{"compound": "Cu3Se2", "space_group": "P-421m", "system": "+2.25% biaxial strain in the (001) plane, other dimensions held", "method": "DFT (PBEsol)", "remark": "doubtful", "total energy per atom referenced to zero strain [meV/atom]": 8.354}
{"compound": "GaReBe₄", "space_group": "No. 216", "system": "+1% uniaxial strain parallel to [111]", "method": "SevenNet-l3i5 (machine-learned potential)", "total energy per atom referenced to zero strain [meV/atom]": -1.158, "applied uniaxial stress (σ > 0 for tension) [GPa]": -1.137}
{"compound": "B2 RuZr", "system": "+2.4% (001) biaxial strain, out-of-plane dimension fixed", "method": "PET-OMAD-S (machine-learned potential)", "total energy per atom referenced to zero strain [meV/atom]": 25.72, "direction-averaged in-plane stress σ_ip (positive for tension) [GPa]": 9.764}
{"compound": "WMoS4", "system": "sheet, +0.75% biaxial strain in its plane", "method": "GFN1-xTB (tight binding)", "total energy per atom referenced to zero strain [meV/atom]": 1.295, "average in-plane stress (tensile positive) [N/m]": 0.895}